Calculated properties

Q: What does MACE-MPA-0 (machine-learned potential) give for AlBGaN4Sc in Aem2, orthorhombic (remark: doubtful: the cell and its end members may not have kept one structure)?
A: The GaAl2BN4–GaSc2BN4 mixing energy (Aem2 endmembers as reference) is 78.94 meV atom⁻¹.